First-principles data

r2SCAN+SOC run on SnAlAuS4 (I-4) finished: formation energy from the elements = -0.6 eV per atom
DFT-PBEsol run on SrCaBr2 (R-3m) finished: lowest Γ-point phonon frequency excluding acoustic modes (imaginary reported as negative) = 32.40 cm-1
LAK run on ordered Cs0.5Na0.5CdSb (P-3m1) finished: theoretical electronic band gap = 0.2 eV
DFT-HSE06 run on ordered In0.5Al0.5P0.5Sb0.5 (R3m) finished: theoretical lowest direct band-gap energy E_dir = 0.340 eV
DFT-r2SCAN run on Sn6SiC (P3m1) (remark: without LO-TO splitting) finished: top zone-centre optical mode = 532 cm-1
M08-HX run on AuAg3TeSe (R3), -0.8% biaxial strain parallel to (0001) finished: theoretical lowest direct band-gap energy E_dir = 4.070 eV
DFT-PBEsol run on Bi3PS2 (Immm) finished: density ρ = 8.191 g/cm3, average nearest-neighbour interatomic distance = 2.875 Å, unit-cell parameter a = 4.498 Å, b-axis lattice constant = 5.784 Å, unit-cell parameter c = 11.25 Å, Bi-site bond length averaged over the 6 nearest neighbours = 2.917 Å
DFT-HSE06 run on GaCsTe2 (C2/c) finished: theoretical lowest direct band-gap energy E_dir = 2.345 eV
DFT-r2SCAN run on Cu2InNi (I-4m2), lattice fixed to that of NiAgCu2 finished: product of resistivity and electron mean free path, averaged over directions = 7.682 10⁻¹⁶ Ω m², product of resistivity and electron mean free path in the ab plane = 8.236 10⁻¹⁶ Ω m², ρ_0λ along c = 6.772 10⁻¹⁶ Ω m²
rSCAN run on ordered Cs1.25K0.75S0.5Se0.5 (Cm), under uniaxial strain of +2.4% in the [100] direction finished: theoretical lowest direct band-gap energy E_dir = 2.318 eV
DFT-PBEsol run on PbCs2ClI3Br2 (Fmm2) (remark: doubtful: the cell and its end members may not have kept one structure) finished: ΔE_mix vs. I4mm Cs2PbClBr5 and I4mm Cs2PbClI5 = 3.103 meV atom⁻¹
DFT-PBEsol run on BiInRb2Br4Cl2 (P1) (remark: doubtful) finished: one-third of the trace of the high-frequency dielectric tensor = 5.042, n_∞ (orientational average) = 2.245